- ScZrP2 in R-3m, Ti substituting for Zr, 1 in 7: r2SCAN meta-GGA unit-cell parameter a 3.724 Å, lattice constant c 18.36 Å, avg. dopant–NN distance (6 neighbors) 2.574 Å, atomic volume change ΔΩ/Ω_0 -1.129 %
- RhCu2Al4 in Cmmm: r2SCAN meta-GGA unit-cell parameter a 6.086 Å, b 8.075 Å, lattice constant c 4.060 Å
- scheelite-type SrMoO4 in I41/a, Co substituting for Mo, 25% Co: r2SCAN meta-GGA unit-cell parameter a 5.376 Å, lattice constant c 12.03 Å, avg. dopant–NN distance (4 neighbors) 1.674 Å, atomic volume change ΔΩ/Ω_0 -0.912 %
- Ta2CS2, Nb_Ta center in a sheet, 1 in every 14 substituted: r2SCAN meta-GGA unit-cell parameter a 3.287 Å, geometric thickness (center to center of the outermost atoms) 5.578 Å, avg. dopant–NN distance (6 neighbors) 2.377 Å, relative change in area per atom 0.037 %
- TiWNiCu in P4mm, Zr_Ti center, dopant: Zr, 12.5%: GGA-PBEsol unit-cell parameter a 2.658 Å, lattice constant c 7.569 Å, avg. dopant–NN distance (12 neighbors) 2.714 Å, atomic volume change ΔΩ/Ω_0 1.203 %
- TaW2Mo2 in R-3m: r2SCAN meta-GGA unit-cell parameter a 4.511 Å, lattice constant c 13.75 Å, density 15.22 g/cm3, average nearest-neighbor distance ⟨d_NN⟩ 2.738 Å, shortest interatomic distance 2.721 Å
- Cr3MnGa2 in P4mm, Ge_Ga center (next to 6 Cr, 4 Ga and 4 Mn), 1 in every 8 substituted: r2SCAN meta-GGA unit-cell parameter a 2.914 Å, lattice constant c 8.476 Å, avg. dopant–NN distance (14 neighbors) 2.674 Å, atomic volume change ΔΩ/Ω_0 -0.254 %
- Al3P2Sb in P-4m2, Si_P center (site 1 of 2), 1 in every 16 substituted: r2SCAN meta-GGA unit-cell parameter a 4.028 Å, lattice constant c 17.26 Å, avg. dopant–NN distance (4 neighbors) 2.412 Å, atomic volume change ΔΩ/Ω_0 0.450 %